First-principles data

Formula	Symmetry	Method	Result
Si₂SeS₃	Cm, No. 8	PBE+D3(BJ)	average nearest-neighbor distance around Se (CN = 2) 2.282 Å; average nearest-neighbor distance around S (CN = 2) 2.146 Å
Te₇Se₅	P1, No. 1	PBE+D3(BJ)	average nearest-neighbor distance around Se (CN = 2) 2.644 Å